Calculated properties

1. Ta2V4Co3C3 in C2/c, #15: r²SCAN number of electrons in occupied 5d states per Ta atom 3.9, barycentre of the filled part of the Ta 5d band referenced to the Fermi energy -3.20 eV, number of electrons in occupied 3d states per V atom 3.9, barycentre of the filled part of the V 3d band referenced to the Fermi energy -2.88 eV, number of electrons in occupied 3d states per Co atom 7.7, barycentre of the filled part of the Co 3d band referenced to the Fermi energy -2.67 eV
2. La2CoRh4P3 in P-4m2: r²SCAN number of electrons in occupied 4d states per Rh atom 8.3, barycentre of the filled part of the Rh 4d band referenced to the Fermi energy -3.29 eV, number of electrons in occupied 3p states per P atom 3.5, barycentre of the filled part of the P 3p band referenced to the Fermi energy -4.61 eV
3. K(H2SeO3)(HSeO3) in P21/c: r²SCAN+rVV10 number of electrons in occupied 3p states per K atom 6.0, band center ε_3p − E_VBM of occupied K states -10.85 eV, number of electrons in occupied 1s states per H atom 0.4, band center ε_1s − E_VBM of occupied H states -6.66 eV, number of electrons in occupied 4p states per Se atom 2.2, band center ε_4p − E_VBM of occupied Se states -4.56 eV
4. Nb6RhAl in Pm-3: r²SCAN number of electrons in occupied 4d states per Nb atom 4.2, barycentre of the filled part of the Nb 4d band referenced to the Fermi energy -2.20 eV, number of electrons in occupied 4d states per Rh atom 8.1, barycentre of the filled part of the Rh 4d band referenced to the Fermi energy -3.37 eV, number of electrons in occupied 3p states per Al atom 2.2, barycentre of the filled part of the Al 3p band referenced to the Fermi energy -2.85 eV
5. Hf2ZrSn in Cmcm, #63: r²SCAN number of electrons in occupied 5p states per Sn atom 3.1, barycentre of the filled part of the Sn 5p band referenced to the Fermi energy -2.54 eV
6. ScZr3Zn4 in P4/mmm, #123: r²SCAN number of electrons in occupied 3d states per Sc atom 2.2, barycentre of the filled part of the Sc 3d band referenced to the Fermi energy -1.45 eV, number of electrons in occupied 4d states per Zr atom 3.5, barycentre of the filled part of the Zr 4d band referenced to the Fermi energy -1.62 eV, number of electrons in occupied 3d states per Zn atom 9.9, barycentre of the filled part of the Zn 3d band referenced to the Fermi energy -7.18 eV
7. Ti5VGa3 in P63/mcm, #193: r²SCAN number of electrons in occupied 4p states per Ga atom 2.7, barycentre of the filled part of the Ga 4p band referenced to the Fermi energy -2.52 eV
8. Sc3Ni8Au in R3m, #160: r²SCAN number of electrons in occupied 3d states per Sc atom 2.0, barycentre of the filled part of the Sc 3d band referenced to the Fermi energy -2.40 eV, number of electrons in occupied 3d states per Ni atom 8.9, barycentre of the filled part of the Ni 3d band referenced to the Fermi energy -1.94 eV, number of electrons in occupied 5d states per Au atom 9.6, barycentre of the filled part of the Au 5d band referenced to the Fermi energy -5.04 eV
9. Mn2FeGe3 in Cmmm, #65: r²SCAN number of electrons in occupied 4p states per Ge atom 2.9, barycentre of the filled part of the Ge 4p band referenced to the Fermi energy -3.86 eV
10. ordered PdGa0.75Al0.25 in R3, #146: r²SCAN number of electrons in occupied 4d states per Pd atom 9.3, barycentre of the filled part of the Pd 4d band referenced to the Fermi energy -3.58 eV, number of electrons in occupied 4s states per Ga atom 1.1, barycentre of the filled part of the Ga 4s band referenced to the Fermi energy -6.87 eV, number of electrons in occupied 4p states per Ga atom 2.1, barycentre of the filled part of the Ga 4p band referenced to the Fermi energy -3.89 eV
11. NaMg3(HAsO4)2(AsO4) in C2/c, #15: r²SCAN number of electrons in occupied 2p states per O atom 5.1, band center ε_2p − E_VBM of occupied O states -2.29 eV
12. SrIr3Si2 in P6/mmm, #191: r²SCAN number of electrons in occupied 5d states per Ir atom 8.2, barycentre of the filled part of the Ir 5d band referenced to the Fermi energy -3.03 eV, number of electrons in occupied 3p states per Si atom 2.8, barycentre of the filled part of the Si 3p band referenced to the Fermi energy -4.59 eV